DFT results

Formula & Symmetry & Theory & Remark & Magnetization M [μB/atom] \\
\hline
Na2CrF4 & P21/c & PBE & - & 0.00 \\
Li5Nd4LuSe2S8 & P1 & r2SCAN & 4f moments left out & 0.00 \\